When a substitutional lanthanum impurity at the carbon site (La$_\text{C}$) in 4H-silicon carbide (4H, C(h) site, q = -1, La off-center, no phonon–carrier scattering, defect density 1e20 cm⁻³, orientational average) is calculated with HSE06 (partly with r2SCAN force constants) + T-matrix and Boltzmann transport (remark: the same calculation in r2SCAN missed its lab check on dopants that give free carriers; the defect's scattering is probably a little low; from a small supercell, whose images affect the defect strongly), the lattice thermal conductivity κ$_L$ at 300 K for a boundary mean free path of 20 nm is 21.2 W/m-K, the lattice thermal conductivity κ$_L$ at 300 K for a boundary mean free path of 100 nm is 38.8 W/m-K and the lattice thermal conductivity κ$_L$ at 300 K for a boundary mean free path of 1000 nm is 57.7 W/m-K.
When a substitutional gold impurity at the silicon site (Au$_\text{Si}$) in β-silicon nitride (orientationally averaged, 1×10²⁰ cm⁻³ defects in the -3 charge state, Au displaced from the lattice site on relaxation, without phonon–carrier scattering) is calculated with r2SCAN + T-matrix and Boltzmann transport (remark: this method missed its lab check on dopants that give free carriers; the defect's scattering is probably a little low; this method makes the pure crystal's conductivity far too high), the lattice thermal conductivity κ$_L$ at 300 K for a boundary mean free path of 20 nm is 14.1 W/m-K, the lattice thermal conductivity κ$_L$ at 300 K for a boundary mean free path of 100 nm is 21.9 W/m-K and the lattice thermal conductivity κ$_L$ at 300 K for a boundary mean free path of 1000 nm is 27.8 W/m-K.
We ran r2SCAN + T-matrix and Boltzmann transport on a substitutional hafnium impurity at the aluminum site (Hf$_\text{Al}$) in α-alumina (1E20 defects/cc, defect charge +1, free-carrier scattering off) (remark: this method missed its lab check on dopants that give free carriers; the defect's scattering is probably a little low; may not be converged in the phonon mesh) and found that its lattice thermal conductivity perpendicular to the c axis at 300 K is 26.3 W/m-K and its phonon thermal conductivity parallel to the c-axis at T = 300 K is 27.1 W/m-K.
We ran HSE06 (partly with r2SCAN force constants) + T-matrix and Boltzmann transport on a substitutional nitrogen atom (N$_\text{C}$) in carbon (Fd$\bar{3}$m, #227) (1E20 defects/cc, defect charge -1, free-carrier scattering off) (remark: the same calculation in r2SCAN missed its lab check on dopants that give free carriers; from a small supercell, whose images affect the defect strongly) and found that its κ$_L$ (300 K, defect mass perturbation only) is 2500 W/m-K and its κ$_{lat}$ at 300 K with the defect modeled as a pure force-constant perturbation is 1060 W/m-K.
When a substitutional Bi impurity at the Al site in AlN (q = +2, defect density 1×10²⁰ cm⁻³, without phonon-carrier scattering, orientational average) is calculated with HSE06 (partly with r2SCAN force constants) + T-matrix and Boltzmann transport (remark: the same calculation in r2SCAN missed its lab check on dopants that give free carriers; from a small supercell, whose images affect the defect strongly), the κ$_L$ (300 K, defect mass perturbation only) is 118 W/m-K.
When a substitutional tin impurity at the boron site (Sn$_\text{B}$) in cubic boron arsenide (1E20 defects/cc, defect charge +1, free-carrier scattering off) is calculated with PBEsol (partly with r2SCAN force constants) + T-matrix and Boltzmann transport (remark: the same calculation in r2SCAN missed its lab check on dopants that give free carriers; from a small supercell, whose images affect the defect strongly), the lattice thermal conductivity κ$_L$ at 300 K for a boundary mean free path of 20 nm is 18.0 W/m-K, the lattice thermal conductivity κ$_L$ at 300 K for a boundary mean free path of 100 nm is 46.3 W/m-K and the lattice thermal conductivity κ$_L$ at 300 K for a boundary mean free path of 1000 nm is 85.9 W/m-K.
When a substitutional fluorine impurity at the phosphorus site (F$_\text{P}$) in zinc-blende gallium phosphide (F$\bar{4}$3m, #216) (F relaxes away from the ideal site, net defect charge +2, phonon scattering by carriers not included) is calculated with PBEsol (partly with r2SCAN force constants) + T-matrix and Boltzmann transport (remark: the same calculation in r2SCAN missed its lab check on dopants that give free carriers; the defect's scattering is probably a little low), the lattice thermal conductivity κ$_L$ (300 K, 1e17 defects/cm³) is 95.3 W/m-K, the lattice thermal conductivity κ$_L$ (300 K, 1e18 defects/cm³) is 85.4 W/m-K, the lattice thermal conductivity at 300 K for a defect concentration of 1 × 10¹⁹ cm⁻³ is 56.9 W/m-K, the 300 K lattice thermal conductivity at a defect density of 1E20 cm-3 is 26.0 W/m-K and the lattice thermal conductivity at 300 K for a defect concentration of 1 × 10²¹ cm⁻³ is 9.59 W/m-K.
We ran r2SCAN + T-matrix and Boltzmann transport on C on P's site in zinc-blende InP (F-43m) (charge -1, no free-carrier scattering, 1e20 defects/cm³) (remark: this method missed its lab check on dopants that give free carriers) and found that its κ$_L$ (300 K, defect mass perturbation only) is 60.6 W/m-K.
We ran HSE06 (partly with r2SCAN force constants) + T-matrix and Boltzmann transport on V on Ga's site in ZnInGaO4 (R3m) (ordered model, charge +2, no free-carrier scattering, 1e20 defects/cm³) (remark: the same calculation in r2SCAN missed its lab check on dopants that give free carriers; the defect's scattering is probably a little low; the real, disordered material conducts heat much less well) and found that its lattice thermal conductivity perpendicular to the c axis at 300 K is 24.8 W/m-K and its phonon thermal conductivity parallel to the c-axis at T = 300 K is 18.4 W/m-K.
When a substitutional phosphorus impurity at the indium site (P$_\text{In}$) in w-indium nitride (charge state +2, free-carrier scattering neglected, defect concentration 1 × 10²⁰ cm⁻³, directionally averaged) is calculated with r2SCAN + T-matrix and Boltzmann transport (remark: this method missed its lab check on dopants that give free carriers; the defect's scattering is probably a little low), the lattice thermal conductivity κ$_L$ at 300 K for a boundary mean free path of 20 nm is 8.71 W/m-K, the lattice thermal conductivity κ$_L$ at 300 K for a boundary mean free path of 100 nm is 17.8 W/m-K and the lattice thermal conductivity κ$_L$ at 300 K for a boundary mean free path of 1000 nm is 33.7 W/m-K.
We ran HSE06 (partly with r2SCAN force constants) + T-matrix and Boltzmann transport on W on Sn's site in rutile SnO2 (P42/mnm) (charge +2, no free-carrier scattering, 1e20 defects/cm³, averaged over directions) (remark: the same calculation in r2SCAN missed its lab check on dopants that give free carriers; the change in the bonds probably reaches beyond the atoms calculated) and found that its κ$_L$ (300 K, defect mass perturbation only) is 42.6 W/m-K.
When a substitutional antimony impurity at the boron site (Sb$_\text{B}$) in c-boron nitride (q = +2, without phonon-carrier scattering) is calculated with r2SCAN + T-matrix and Boltzmann transport (remark: this method missed its lab check on dopants that give free carriers; the defect's scattering is probably a little low), the lattice thermal conductivity κ$_L$ (300 K, 1e17 defects/cm³) is 809 W/m-K, the lattice thermal conductivity κ$_L$ (300 K, 1e18 defects/cm³) is 772 W/m-K, the lattice thermal conductivity at 300 K for a defect concentration of 1 × 10¹⁹ cm⁻³ is 625 W/m-K, the 300 K lattice thermal conductivity at a defect density of 1E20 cm-3 is 297 W/m-K and the lattice thermal conductivity at 300 K for a defect concentration of 1 × 10²¹ cm⁻³ is 76.0 W/m-K.